Calculated properties

When C₃Cr₂Ho₂ (C2/m, No. 12) is calculated with r2SCAN meta-GGA, the cell volume per atom is 13 Å³/atom.
When PPtSb (Pbca, No. 61) is calculated with HSE06+D3, the magnetic moment is 0.0 Bohr magnetons per atom.
When InTeS (P21/c) is calculated with derived from perturbation theory for the dielectric response (r²SCAN), the maximum refractive index n over all polarization directions is 3.49 and the average Born effective charge of In is 3.30 e.
When C-type gallium metaphosphate is calculated with r2SCAN meta-GGA, the cell volume per atom is 12 Å³/atom.
When CCoHo₂ (Immm, No. 71) is calculated with r2SCAN meta-GGA, the crystal density is 8.34 g/cc and the density of states at the Fermi energy is 0.61 per eV per atom.
When HgITe (C2/m, No. 12) is calculated with r²SCAN+rVV10, the crystal density is 6.85 g/cc, the E_compound − E_competing phases is 21 meV per atom and the cohesive energy (E_coh) is 1.80 eV/atom.
Experimentally, Ga2O3 (C2/m) has a refractive index of 1.92 (at 589 nm). We ran r²SCAN0, of the electrons alone, at long wavelengths on beta-Ga2O3 (C2/m) and found that its optical birefringence is 0.036 and its index of refraction (n) is 1.848.
We ran HSE06, on the structure from r²SCAN+U, of the electrons alone, at long wavelengths on gadolinium titanium tantalate (GdTiTaO₆) (P312, No. 149) and found that its optical birefringence is 0.221 and its index of refraction (n) is 2.081.
We ran Boltzmann equation in r²SCAN on CaAs2P (P-1) and found that its r2SCAN BTE coherent share of κ_lat at room temperature is 3.17 % and its mean phonon Γ/ω at room temperature (r2SCAN BTE) is 1.73 %.
When BaPbZn (P6₃/mmc, No. 194) is calculated with vdW-DF3-opt2, the magnetic moment is 0.0 Bohr magnetons per atom.
When zincospiroffite (O₈Te₃Zn₂) (gap: HSE06, wavelength: 589, thickness: 500) is calculated with an independent-particle absorption spectrum (r²SCAN, shifted to HSE06's gap), the theoretical absorption onset relative to the band gap is 0.00 eV, the RI at 589 nm is 2.07 and the Δn at 589 nm is 0.155.
When GaMn₃Pt₁₂ (Im3̄m, No. 229) is calculated with r2SCAN meta-GGA, the G is 78 GPa and the Young's modulus is 211 GPa.
We ran r2SCAN meta-GGA on CaSnI4 (C2/m) (gap: HSE06, wavelength: 248, thickness: 500) and found that its theoretical Kane energy E_P of the lowest direct interband transition is 1.46 eV.
We ran r²SCAN's bands fitted to HSE06's (with spin-orbit coupling) on Mg₂S₄SeZn₃ (I4̄m2, No. 119) and found that its band gap used in the calculation (HSE06 with spin-orbit coupling) is 3.47 eV.
When Y2MgSe4 (Fd-3m) is calculated with AMSET without the carriers' screening of phonons (r²SCAN's bands fitted to HSE06's, with spin-orbit coupling), the fraction of electron scattering due to polar phonons in the pure crystal at 600 K is 99 %, the AMSET n-type PF_best/PF_worst at 600 K and the optimal doping for the best axis is 1.0, the maximum n-type power factor along the best axis at 600 K (AMSET) is 2.6 μW/(cm K²), the electron conductivity σ_n at 600 K (10¹⁹ electrons/cm³, AMSET) is 27 S/cm and the electron mobility at n = 10¹⁹ cm⁻³ and 600 K (AMSET) is 17 cm2/V·s.
When SnV₈ (R3̄, No. 148) is calculated with DFT (PBEsol), the cell volume per atom is 14 Å³/atom.